DFT results

titanium tantalum nitride TiTaN₂ (space group I4₁/amd, No. 141), Cd(Ta), an ordered alloy | PBEsol on r2SCAN geometries (remark: not checked against measurements) | defect formation energy of dissolved Cd, chemical potentials fixed by bulk Cd and bulk Ta: 4.21 eV
Zn₄SeS₃ (space group P4̄3m, No. 215), Pt(Zn), an ordered alloy, in the growth that favours it most, with chemical potentials relative to the elements of -0.2 eV for Pt and -1.07 eV for Zn | r2SCAN with HSE06 band edges (remark: not checked against measurements) | defect formation energy at the valence band maximum (q = +2): 1.42 eV | defect formation energy at the valence band maximum (q = +1): 1.40 eV | defect formation energy at the valence band maximum (q = 0): 2.22 eV | defect formation energy at the valence band maximum (q = -1): 4.00 eV | defect formation energy at the valence band maximum (q = -2): 6.61 eV | energy of defect formation with the Fermi level at the gap centre: 2.22 eV
the transition state of the gas-phase silylation Sc(N(CH3)2)3 + SiH4 → Sc(N(CH3)2)2(SiH3) + HN(CH3)2, singlet path | ωB97X-D3(BJ) | d(Sc–N) of the breaking bond: 2.10 Å | MBO of the breaking Sc–N bond: 0.52 | d(H–Si) of the breaking bond: 1.82 Å | MBO of the breaking H–Si bond: 0.50 | length of the forming Sc–Si bond: 2.83 Å | Sc–Si Mayer bond order (forming bond): 0.43
MoI₄* dissociation into MoI₃* and I* on Si-terminated Mo₃Si(110) with 14.8 preadsorbed H atoms per nm², 1.35 nm² cell | optB88-vdW//rev-vdW-DF2 (remark: the same calculation in rev-vdW-DF2 missed its lab check on clean surfaces' barriers; the layer rearranges into a higher form than its reference, and a lower one may exist) | Ea,app (from the gas-phase reactant): -2.47 eV | change in transition-state energy from the clean surface, with both energies relative to the gas: 1.20 eV
hexagonal GaN, As(N)-Fe(Ga) complex, charge -1, spin 2, about C1 symmetry, nucleus: Fe with 3 N at 1.98 to 2.08 Å and 1 As at 2.31 Å, part of the defect and with the most spin | r2SCAN on HSE06 geometries | Voronoi spin population of the atom: 3.414 electrons
Ru diffusion in bulk fcc Rh | PBEsol (remark: the same calculation in r2SCAN missed its lab check; not relaxed in its magnetic state) | diffusion activation energy Q, including any defect formation: 4.44 eV
reaction ScI* → Sc* + I* on Sc/Si-terminated ScSi(010) (axes c < a < b) | r2SCAN+rVV10//rev-vdW-DF2 (remark: this method puts whole depositions too far uphill) | reaction energy at infinite separation of the adsorbed species: 0.53 eV
amorphous In-Ga-O with In:Ga = 3:1, O atom (bonded to 4 In; 2.68 Å from the defect) at interstitial H (charge -1; as H on metal; nearest metals In at 1.8 Å, In at 1.9 Å, In at 3.0 Å, In at 3.1 Å and In at 3.1 Å) | HSE06 on r2SCAN geometries (remark: such values missed their lab check; a learned potential made the glass; usually not the lowest form at this charge) | C_Q (e²qQ/h) of ¹⁷O: 2.95 MHz
amorphous indium gallium zinc oxide with an atomic ratio of In:Ga:Zn = 1:3:6, Zn atom (bonded to 4 O; 2.97 Å from the defect) at interstitial H (charge -1; as a hydroxyl; nearest metals Zn at 2.2 Å, Zn at 2.4 Å, Ga at 2.4 Å, Zn at 2.7 Å and Zn at 2.8 Å) | r2SCAN (remark: not checked against measurements; a learned potential made the glass; metals trap two of the electrons, and in HSE06 such forms are almost never as stable as charge +1; includes a lasting rearrangement of the glass; without the cell's charged background, about 0.2 eV higher per unit of positive charge; with the core hole its sign may differ) | initial-state ΔBE(Zn 1s) vs. the Zn mean in the defect-free film: -0.15 eV | initial-state contribution to the Zn 1s binding energy shift, referenced to the same atom with no defect present: -0.37 eV
a-Ga₂O₃, Ga atom (bonded to 6 O; 3.46 Å from the defect) at an O vacancy holding one H (charge -1; as H on metal; the missing O was bonded to 3 Ga; nearest metals Ga at 1.5 Å, Ga at 1.7 Å, Ga at 2.0 Å, Ga at 3.1 Å and Ga at 3.3 Å) | r2SCAN (remark: not checked against measurements; a learned potential made the glass; metals trap two of the electrons; without the cell's charged background, about 0.2 eV higher per unit of positive charge; with the core hole its sign may differ) | initial-state ΔBE(Ga 1s) vs. the Ga mean in the defect-free film: -0.72 eV | initial-state contribution to the Ga 1s binding energy shift, referenced to the same atom with no defect present: -0.17 eV
amorphous In-Ga-Zn oxide (In:Ga:Zn = 10:1:1), O atom (bonded to 4 In; 3.31 Å from the defect) at interstitial H (charge -1; as a hydroxyl; nearest metals In at 2.4 Å, In at 2.5 Å, In at 2.7 Å, In at 2.9 Å and Ga at 3.2 Å) | LAK on r2SCAN geometries (remark: such values missed their lab check; a learned potential made the glass; it may ionize in a larger cell; metals trap two of the electrons, and in HSE06 such forms are almost never as stable as charge +1; includes a lasting rearrangement of the glass) | C_Q (e²qQ/h) of ¹⁷O: 3.76 MHz
clean bixbyite In₂O₃(111) surface, surface O atom (bonded to 3 In, and to Ta of the adsorbate; 0.5 Å below the adsorbate-free surface's top heavy atom) beside reacted TaCl5 (split into Cl4Ta (on In and O) and Cl (on In)), coverage 0.56 per nm² | HSE06 ΔSCF on r2SCAN+rVV10 geometries (remark: its lab check passed, but had no case like this; other products may be lower) | EB(O 1s) (adsorbate-free surface E_vac = 0, calibrated to one experimental line): 535.76 eV | oxygen 1s core-electron binding energy shift (ΔCEBE) from the same level in the substrate: 0.86 eV
GeSe₂ (amorphous), reaction Se-Se + HBr → Se-Br + H-Se of one molecule with one Se-Se bond, at one 2.41 Å bond picked for a low transition state, with the attacked Se bonded to 1 Ge and 1 Se, and the leaving Se to 1 Ge and 1 Se at an angle of 86° to the bond, with the molecule beside it, before it reacts | r2SCAN+rVV10 (remark: a learned potential made the glass) | attacked selenium to leaving selenium distance: 2.42 Å | Se–Br_mol distance at the attacked Se: 3.83 Å | r(Br_mol···H_transferred): 1.49 Å | distance between the leaving-group selenium and the transferring hydrogen: 2.18 Å
4H-SiC, Ta(Si), 4H polytype, charge -1, spin 1, on the quasi-cubic site of Si, about C3v symmetry, nucleus: Ta with 5 C at 2.07 to 2.77 Å, part of the defect and with the most spin | DD-PBE0 on HSE06 geometries (remark: transition-metal guests' couplings missed their lab check; the orbital term is left out, and may be large; the isotropic part lacks core polarization) | A_dip(¹⁸¹Ta) (A∥ = A_iso + 2A_dip): 14.0 MHz
near-interface V_O, SiO₂ on the polar faces of GaN, 1.1 Å into the amorphous SiO2 from interface 2, the N face, (000-1), of GaN against SiO2, total charge 0, reaction: Si-Si + HF → Si-F + H-Si | HSE06 (remark: one path at one site in one model; more than one step, with one saddle converged; not checked against measurements) | energy at the top of the minimum-energy path relative to the unreacted neutral site and isolated HF: 1.73 eV
monoclinic ZrO₂ (space group P2₁/c, No. 14), C(O)-Y(Zr) complex, in its lowest form at each charge | r2SCAN (remark: not checked against measurements) | (3+/2+) triple donor level above the valence band: 2.09 eV | pressure dependence of the (+3/+2) level above EV, d(ET − EV)/dP: -82 meV/GPa | pressure coefficient of the energy separation from the (+3/+2) level up to the CBM: 83 meV/GPa
amorphous indium zinc oxide (In:Zn = 1:3 in atomic ratio) with interstitial chlorine | HSE06 (remark: a learned potential made the glass; not checked against measurements; a lower hop is often missed; one hop doesn't show how mobile it is) | standard deviation over sites of the lowest single-hop barrier for Cl migration, charge -1: 0.59 eV
HfZrO4 (space group P-1), Sc on Hf's site, an ordered alloy | DD-RSH-CAM (remark: a further charge may be stable; this method missed its lab check) | highest thermodynamically stable charge state: 1 e | lowest stable defect charge state: -1 e
clean rutile-type GeO₂(110), etch step PF3(g) → F (on 1 Ge) + PF2 (on 1 O) (PF3 breaking its P-F bond), 1.07 nm² cell | r2SCAN+rVV10 (remark: sensitive to the slab's thickness) | E_HOMO (slab, before reaction, vs. vacuum): -8.28 eV | pre-reaction lowest unoccupied energy level of the slab with respect to vacuum: -6.02 eV | change in the slab's outward dipole per simulation cell on going from the unreacted surface to the saddle point: 0.20 e Å
amorphous InGaZnO4 with 6.9 OH per nm², loss peak (mostly the antisymmetric C-H stretch of CH3 bonded to Sn) in the infrared difference spectrum (after less before, reacting groups only, field normal to the surface, 20 cm-1 line width) of the step O-SnMe3* + H2O → O-SnMe2(OH)* + CH4 (earlier: SnMe4 binds at O-H and loses Me as CH4), 1.2 nm² cell | r2SCAN+rVV10 (remark: such values missed their lab check in r2SCAN+rVV10; one small patch, and a learned potential made the glass; the product may have lower forms) | wave number (harmonic): 3118 1/cm
(001)-oriented monoclinic HfO₂ on amorphous SiO₂, O atom (bonded to 1 Si at 1.58 Å and 1 Hf at 2.03 Å with an angle of 114°; 3.2 Å from the defect's centre; 0.3 Å into the amorphous SiO2 from the interface) at an O vacancy with 2 Al in place of 2 Hf beside it (charge 0; 1.3 Å into the monoclinic HfO2 from the interface) in a stack | HSE06 ΔSCF (remark: atoms' shifts narrowly missed their lab check; one small model of the interface) | O 1s core-level shift relative to the same atom in the defect-free structure: -0.68 eV
vacant O site near the boundary between non-crystalline ZrO₂ and non-crystalline Al₂O₃, 4.1 Å into the amorphous Al2O3 from interface 1, at a site bonded to 3 Al | HSE06 (remark: one site in one model; a nearby site is lower; a lower state of another sort isn't counted; includes a wider rearrangement of the stack; not converged with the cell's size; a lower structure may be missing; this method missed its lab check; includes rebonding) | unrelaxed trap level (+1 → +2, initial-state geometry) above the valence band top of amorphous ZrO₂: 2.31 eV | reorganization energy in the final charge state, q = +1 → +2: 1.87 eV | mass-weighted structural difference between the equilibrium geometries in charge states +2 and +1: 21.5 amu^½ Å
fluorinated w-ZnO(101̄0) (11.9 F/nm²), ligand transfer F* + SiI4 → I* + SiFI3, which hands I to a top Zn atom (originally bonded to 4 F and 1 O), 1.34 nm² cell | RPBE//r2SCAN+rVV10 (remark: r2SCAN+rVV10 missed its lab check on barriers; the surface is metastable, as it has a lower form) | Ea from the adsorbed state: 0.63 eV | energy of the transition state relative to the isolated reactants: 1.21 eV | backward barrier from the adsorbed product state: 1.75 eV | maximum energy climb along the path through desorption, from any state to a later one: 1.21 eV
amorphous Ga-Zn-O with Ga:Zn = 1:1, O atom (bonded to 2 Ga and 1 Zn; 3.55 Å from the defect) at an O vacancy holding one H (charge +1; as H on metal; the missing O was bonded to 1 Ga and 2 Zn; nearest metals Zn at 1.6 Å, Zn at 1.9 Å, Ga at 2.8 Å, Ga at 3.2 Å and Ga at 3.4 Å) | LAK on r2SCAN geometries (remark: such values missed their lab check; a learned potential made the glass; includes a lasting rearrangement of the glass) | C_Q (e²qQ/h) of ¹⁷O: 5.76 MHz